Computed values

| Formula | Space group | Theory | Result |
|---|---|---|---|
| LaRhIr2 | R-3m | r2SCAN meta-GGA | ε″ (interband, 3 eV) 17; ε″ (interband, 5 eV) 8.6 |
| NH4FrF2 | #62 | r2SCAN meta-GGA | Bader volume averaged over Fr sites 40.9 Å^3; Bader volume averaged over N sites 17.6 Å^3; Bader volume averaged over H sites 2.3 Å^3; Bader volume averaged over F sites 18.0 Å^3 |
| K2PdBr4F2 | #12 | r2SCAN+rVV10 | E_above_hull 49 meV atom⁻¹; crystal binding energy relative to isolated atoms 3.04 eV atom⁻¹; density 3.97 g/cm^3 |
| Sc2Pd3Si | #194 | r2SCAN meta-GGA | scandium electric field gradient (Vzz) -0.98 ×10²¹ V/m²; Sc-site field-gradient asymmetry parameter 0.00; abs(CQ) for Sc 5.19 MHz; position of the highest-frequency peak in the scandium NQR spectrum 1.11 MHz; palladium electric field gradient (Vzz) -6.65 ×10²¹ V/m²; Pd-site field-gradient asymmetry parameter 0.21 |